Relaxed structures from a DFT study of the reaction S-H* + InMe3 → S-InMe2* + CH4 (first ligand exchange) on Ge(100)-(2×1), with one SH and one H on each dimer, and every SH on the same side of the row

They can include metastable forms and reference structures, such as a clean host or a free molecule. Learned potentials proposed many of the starting structures, and made any amorphous part.

A slab (C2Ge56H29InS4), relaxed in r2SCAN+rVV10 with the first 32 atoms held:
92
Lattice="11.3135 0 0 0 11.3135 0 0 0 30" pbc="T T F"
H 3.677 0.849 6.008
H 9.332 0.846 6.002
H 4.809 1.98 6.006
H 10.468 1.982 6.001
H 0.847 3.673 6.001
H 6.505 3.678 6.008
H 1.982 4.81 6.002
H 7.637 4.81 6.006
H 3.674 6.502 6
H 9.333 6.506 6.008
H 4.812 7.638 6.001
H 10.465 7.64 6.005
H 0.85 9.334 6.009
H 6.503 9.33 6.001
H 1.98 10.467 6.006
H 7.641 10.466 6
Ge 2.828 0 6.938
Ge 8.485 0 6.938
Ge 0 2.828 6.938
Ge 5.657 2.828 6.938
Ge 2.828 5.657 6.938
Ge 8.485 5.657 6.938
Ge 0 8.485 6.938
Ge 5.657 8.485 6.938
Ge 1.414 1.414 8.353
Ge 7.071 1.414 8.353
Ge 4.243 4.243 8.353
Ge 9.899 4.243 8.353
Ge 1.414 7.071 8.353
Ge 7.071 7.071 8.353
Ge 4.243 9.899 8.353
Ge 9.899 9.899 8.353
Ge 11.291 0.02 9.762
Ge 8.505 2.808 9.758
Ge 2.805 2.853 9.761
Ge 0.022 5.636 9.755
Ge 5.633 5.678 9.762
Ge 2.85 8.463 9.757
Ge 8.465 8.508 9.763
Ge 5.678 11.293 9.756
Ge 4.246 1.417 11.083
Ge 7.069 4.24 11.088
Ge 9.902 7.066 11.086
Ge 1.412 9.891 11.088
Ge 9.896 1.415 11.252
Ge 1.412 4.25 11.254
Ge 4.238 7.073 11.255
Ge 7.069 9.905 11.252
Ge 8.488 5.651 12.448
Ge 2.837 11.306 12.441
Ge 5.665 2.817 12.457
Ge 0.012 8.464 12.459
Ge 8.48 0.007 12.714
Ge 11.298 2.844 12.707
Ge 2.819 5.665 12.72
Ge 5.657 8.488 12.707
Ge 1.497 1.353 13.971
Ge 6.998 1.497 14.03
Ge 4.323 4.171 13.988
Ge 9.811 4.329 14.019
Ge 7.167 7.011 13.986
Ge 1.325 7.136 14.048
Ge 9.953 9.791 13.981
Ge 4.172 9.984 14.005
Ge 3.366 2.291 15.243
Ge 6.176 5.157 15.244
Ge 0.539 10.762 15.179
Ge 5.141 0.516 15.284
Ge 7.95 3.371 15.287
Ge 10.766 6.175 15.306
Ge 8.99 7.969 15.327
Ge 2.333 9.002 15.28
H 5.479 0.156 16.737
H 8.316 3.01 16.735
H 11.137 5.735 16.728
H 2.717 8.705 16.734
S 11.002 0.139 17.203
S 2.58 2.806 17.288
S 5.408 5.764 17.26
S 8.179 8.616 17.265
H 6.461 6.569 17.533
H 0.791 7.735 17.673
H 0.867 0.432 17.792
H 3.752 3.266 17.765
C 0.479 7.957 18.691
In 10.11 9.301 18.722
H 0.196 7.021 19.175
H 1.319 8.395 19.229
H 8.532 11.228 19.801
C 9.218 10.519 20.262
H 9.982 11.065 20.815
H 8.661 9.892 20.959
